β-manganese dioxide, ε_biax = +1.5% in the (001) plane; HISS; magnetization M: 0.0 μ_B/atom
orthorhombic indium(III) telluride in Cmc2_1, +1% biaxial strain in (001), no Poisson relaxation; HSE12; theoretical energy band gap: 1.0 eV; vs lab value: unstrained In2Te3 (α, F-43m): band gap 1.1 eV (298 K)
trigonal Ge2 Pb2 Ti1 V3 in P3m1; PET-OMat-S (machine-learned potential) (remark: without LO-TO splitting); maximum zone-center phonon frequency (no LO-TO splitting): 309 cm-1
TaNbVN3 in P3m1; rev-vdW-DF2; volume: 10 Å³/atom
trigonal ordered Mg0.375Hg0.125Zn0.5Se in P3m1, ε_biax = -1% in the (0001) plane; HSE06 hybrid DFT; theoretical energy band gap: 1.5 eV
tetragonal Al5 Fe4 Pd1 in P4/mmm; WC; magnetization M: 0.2 μ_B/atom
stibnite-type bismuth(III) sulfide; M06; theoretical lowest direct band-gap energy E_dir: 2.857 eV; vs lab value: Bi2S3 (Pnma): smallest direct gap 1.7 eV (electrodeposited film)
Cu4CdSi2S7 in C2; MACE-MPA-0 (machine-learned potential); Voigt–Reuss–Hill shear modulus: 28.76 GPa; Young's modulus (Voigt–Reuss–Hill average): 76.31 GPa; Poisson's ratio ν_H in the Hill approximation: 0.327; longitudinal sound speed in the polycrystalline material: 5.230 km s⁻¹; transverse sound velocity v_t of the polycrystalline aggregate: 2.653 km s⁻¹; Debye temperature derived from elastic moduli: 333.0 K
tetragonal Ca2 Ga1 Li4 Zn3 in P-4m2; r2SCAN meta-GGA (remark: doubtful); density of states within about 0.2 eV of the Fermi energy: 0.474 states/eV per atom
monoclinic Au1 Bi2 F1 S3 in P2_1/m; GGA-PBEsol; volume: 22 Å³/atom
Ti3Ir in Fm-3m; SevenNet-0 (machine-learned potential) (remark: not the ground state); relative total energy (Pm-3n phase taken as zero): 117.0 meV atom⁻¹
monoclinic Cd1 Li4 N2 in C2/m, ε_biax = +1.2% in the (0001) plane; r2SCAN+D4; theoretical energy band gap: 1.0 eV
monoclinic C9H14Cl6N2O4 in P2_1; HSE06+D3(BJ); theoretical lowest direct band-gap energy E_dir: 5.588 eV
tetragonal Al1 Mn1 Ni5 in P4/mmm; PET-OMat-S (machine-learned potential) (remark: not the ground state); Voigt–Reuss–Hill shear modulus: 59.56 GPa; Young's modulus (Voigt–Reuss–Hill average): 156.4 GPa; Poisson's ratio ν_H in the Hill approximation: 0.313; longitudinal sound speed in the polycrystalline material: 5.469 km s⁻¹; transverse sound velocity v_t of the polycrystalline aggregate: 2.854 km s⁻¹; Debye temperature derived from elastic moduli: 413.2 K
orthorhombic Rh3 V2 in Immm; TASK; density of states within about 0.2 eV of the Fermi energy: 0.934 states/eV per atom
tetragonal Ge2 Ru1 Zr2 in P4/mbm, under uniaxial strain of -0.5% in the [110] direction; HSE06 hybrid DFT; density of states within about 0.2 eV of the Fermi energy: 0.232 states/eV per atom; strain energy E_s: 0.398 meV atom⁻¹; stress along the uniaxial loading direction (positive for tension): -1.447 GPa
tetragonal strontium thioaluminate in I422, lattice fixed to that of BaAl2S4; GGA-PBEsol; theoretical energy band gap: 3.6 eV
MnFePtNi in Pmmm, +1.5% biaxial strain in the (001) plane; r2SCAN meta-GGA; density of states within about 0.4 eV of the Fermi energy: 0.627 states/eV per atom; highest spin moment of any atom: 3.690 μ_B
tetragonal Al4 As4 B1 Sb1 in I-4m2; r2SCAN meta-GGA; effective mass of electrons: 0.21 m_e
cubic Er1 Ir4 Mg1 in F-43m; MACE-MPA-0 (machine-learned potential); Voigt–Reuss–Hill shear modulus: 61.81 GPa; Young's modulus (Voigt–Reuss–Hill average): 168.4 GPa; single-crystal elastic constant C11: 266.3 GPa; single-crystal elastic constant C12: 172.7 GPa; single-crystal elastic constant C44: 74.47 GPa; Poisson's ratio ν_H in the Hill approximation: 0.362
tetragonal La1 O2 Te1 Y1 in I4mm, ε_biax = -2.4% in the (001) plane; r2SCAN+rVV10; volume: 20 Å³/atom
tetragonal lead(II) oxide in P4/nmm; r2SCAN+rVV10; effective mass of electrons: 0.28 m_e
CdSb2O6 in P-31m; mBJ; theoretical lowest direct band-gap energy E_dir: 3.827 eV
cubic N2 Rb1 V1 in Fd-3m, lattice fixed to that of CsVN2; GGA-PBEsol; nearest-neighbor distance averaged over all atoms: 2.205 angstrom; ⟨d_NN⟩ (Rb site, 20-fold coordination): 3.497 angstrom
rhombohedral Pd1 Pt2 Si4 in R-3m, ε_biax = -0.8% in the (0001) plane; r2SCAN meta-GGA; volume: 16 Å³/atom
Mo15Co in Pm-3m, +1.5% uniaxial strain along [111], other dimensions held; GGA-PBEsol; density of states within about 0.4 eV of the Fermi energy: 0.807 states/eV per atom; DOS spin polarization near E_F: -3.69 %; highest spin moment of any atom: 1.280 μ_B; strain energy E_s: 3.944 meV atom⁻¹; stress along the uniaxial loading direction (positive for tension): 5.871 GPa
orthorhombic B1 In3 P4 in Imm2, ε_biax = +1.2% in the (001) plane; r2SCAN meta-GGA; density of states within about 0.2 eV of the Fermi energy: 0.035 states/eV per atom; strain energy E_s: 1.665 meV atom⁻¹; mean in-plane stress σ_∥ (positive = tensile): 1.033 GPa
hexagonal Hg3 Ir2 Sc3 in P-62m; r2SCAN+SOC; volume: 19 Å³/atom
cubic bismuth monotelluride in F-43m; GFN1-xTB (tight binding); energy difference ΔE vs. the rock salt (B1) structure: 653.2 meV atom⁻¹
MgVBr6 in R-3, +3% biaxial strain in the (0001) plane; GGA-PBEsol; density of states within about 0.2 eV of the Fermi energy: 0.627 states/eV per atom; DOS spin polarization near E_F: 99.98 %; highest spin moment of any atom: 1.206 μ_B; strain energy E_s: 5.921 meV atom⁻¹; mean in-plane stress σ_∥ (positive = tensile): 1.163 GPa
trigonal Ba1 Ir1 O6 Pt1 in P312; OFR2; magnetization M: 0.3 μ_B/atom
wurtzite-derived beryllium silicon nitride, ε_biax = +1.5% in the (001) plane; HSEsol; theoretical lowest direct band-gap energy E_dir: 6.598 eV